Computed values

When tetragonal (P42/nmc) HfO2 with Ba on 6.25% of the cation sites and Nb on 12.5% of the cation sites (stress-free, one quasi-random Hf26Nb4Ba2O64 cell) is calculated with r2SCAN+rVV10 (remark: this method missed its lab check; the tetragonal cell is distorted, and is tetragonal only on average; the cell is held, and may deform if free), the tr(ε^S)/3 (static, relative) is 29.7, the lowest principal low-frequency permittivity at constant strain, electronic plus ionic is 18.2, the second-largest principal static permittivity at constant strain is 32.7 and the largest principal static dielectric constant at fixed strain is 38.2. When Y-doped BaTiO3 perovskite with 1 Y on Ti sites and 1 interstitial hydrogen per 8 f.u. (stress-free P1 cell, most stable ordering found, pseudocubic frame with a ≤ b ≤ c, single-domain state at 0 K, strain held fixed) is calculated with DFT (PBEsol) (remark: the same calculation in r2SCAN+rVV10 missed its lab check; the cell is polar, so this may be a frozen ferroelectric's response), the average total (electronic + ionic) dielectric constant is 38.8, the static dielectric constant along a is 54.1, the static dielectric constant along b is 37.0 and the c-axis static κ is 25.2. When B/F co-substituted rutile TiO2 (1 Ti-site B and 1 O-site F per 16 f.u.) (lowest in energy of the configurations sampled, zero-stress P1 structure, undistorted rutile axes a ≤ b, monodomain at 0 K with strain held fixed) is calculated with DFT-LDA (remark: the same calculation in r2SCAN+rVV10 missed its lab check; the rutile cell can't hold a distortion that may lower it; the cell is polar, so this may be a frozen ferroelectric's response; undoped rutile TiO2 comes out much too soft), the average total (electronic + ionic) dielectric constant is 113, the static dielectric constant along a is 93.0, the static dielectric constant along b is 98.8 and the c-axis static κ is 147. When Er/F co-substituted rutile TiO2 (1 Ti-site Er and 1 O-site F per 8 f.u.) (most stable configuration found, fully relaxed cell, monoclinic Cm, parent rutile axes with a ≤ b, monodomain, constant strain, T = 0 K) is calculated with DFT-LDA (remark: the same calculation in r2SCAN+rVV10 missed its lab check; functionals disagree on how polar it is; the cell is polar, so this may be a frozen ferroelectric's response; undoped rutile TiO2 comes out much too soft), the average total (electronic + ionic) dielectric constant is 71.9, the static dielectric constant along a is 74.8, the static dielectric constant along b is 74.8 and the c-axis static κ is 66.0. When P21/c ZrO2 with 6.25% of the cations replaced by Y and 6.25% by V (zero external stress, random alloy modelled by one Zr28Y2V2O64 SQS) is calculated with DFT (PBEsol), the tr(ε^S)/3 (static, relative) is 22.7, the lowest principal low-frequency permittivity at constant strain, electronic plus ionic is 17.7, the second-largest principal static permittivity at constant strain is 23.9 and the largest principal static dielectric constant at fixed strain is 26.5. When an anatase TiO2 supercell of 16 formula units with 1 Zn and 2 Sb substituting for Ti (minimum-energy configuration among those examined, no residual stress, sp. gr. C2, anatase parent-cell axes (a ≤ b), monodomain at constant strain and 0 K) is calculated with DFT-LDA (remark: the same calculation in r2SCAN+rVV10 missed its lab check), the average total (electronic + ionic) dielectric constant is 34.9, the static dielectric constant along a is 41.1, the static dielectric constant along b is 41.1 and the c-axis static κ is 22.6. We ran DFT (PBEsol) on perovskite SrZrO3 with 1 Al for Zr and 1 F for O in 8 formula units (lowest arrangement found, stress-free, space group P1, pseudocubic axes a ≤ b ≤ c, single domain at 0 K and fixed strain) (remark: the same calculation in r2SCAN+rVV10 missed its lab check; the cell is polar, so this may be a frozen ferroelectric's response) and found that its average total (electronic + ionic) dielectric constant is 35.2, its static dielectric constant along a is 33.3, its static dielectric constant along b is 32.6 and its c-axis static κ is 39.8. We ran DFT (PBEsol) on HfO2 (polar orthorhombic, Pca2_1) co-doped with Y on 12.5% and Ge on 6.25% of cation sites, with charge-compensating vacancies on 3.12% of the O sublattice (zero external stress, random alloy modelled by one Hf26Y4Ge2O62 SQS) and found that its tr(ε^S)/3 (static, relative) is 24.1, its static dielectric tensor component ε11 at fixed strain, with 1 along the long axis a is 20.4, its static dielectric constant along b at fixed strain is 24.6 and its εc at fixed strain (static, polar axis) is 27.5. When tetragonal (P42/nmc) ZrO2 with Ho on 12.5% of the cation sites and compensating vacancies on 3.12% of the O sites (stress-free, one quasi-random Zr28Ho4O62 cell) is calculated with DFT (PBEsol) (remark: the same calculation in r2SCAN+rVV10 missed its lab check), the tr(ε^S)/3 (static, relative) is 38.9, the lowest principal low-frequency permittivity at constant strain, electronic plus ionic is 29.7, the second-largest principal static permittivity at constant strain is 38.8 and the largest principal static dielectric constant at fixed strain is 48.1. We ran r2SCAN+rVV10 on tetragonal Hf0.5Zr0.5O2 (P42/nmc) with cation sites 3.12% occupied by Sr and O sites 1.56% vacant for compensation and 1.56% vacant uncompensated (zero external stress, random alloy modelled by one Zr16Hf15SrO62 SQS) (remark: this method missed its lab check; the tetragonal cell is distorted, and is tetragonal only on average; linear only in small fields) and found that its tr(ε^S)/3 (static, relative) is 31.9, its lowest principal low-frequency permittivity at constant strain, electronic plus ionic is 24.1, its second-largest principal static permittivity at constant strain is 32.2 and its largest principal static dielectric constant at fixed strain is 39.6. We ran DFT (PBEsol) on 8-formula-unit perovskite CaTiO3 supercell with 1 La_Ca and 1 K_Ca (lowest arrangement found, stress-free, space group R3, pseudocubic axes a ≤ b ≤ c, single domain at 0 K and fixed strain) (remark: the same calculation in r2SCAN+rVV10 missed its lab check; the perovskite cell's tilts and polarity may come from its cation order; the cell is polar, so this may be a frozen ferroelectric's response; r2SCAN+rVV10 overestimates undoped CaTiO3's permittivity) and found that its average total (electronic + ionic) dielectric constant is 112, its static dielectric constant along a is 112, its static dielectric constant along b is 112 and its c-axis static κ is 112. We ran DFT (PBEsol) on ZrO2:(Y,Cl) in the polar Pca2₁ phase, 3.12% cation-site Y and 1.56% anion-site Cl (zero external stress, random alloy modelled by one Zr31YO63Cl SQS) and found that its tr(ε^S)/3 (static, relative) is 26.5, its static dielectric tensor component ε11 at fixed strain, with 1 along the long axis a is 22.8, its static dielectric constant along b at fixed strain is 28.9 and its εc at fixed strain (static, polar axis) is 27.7.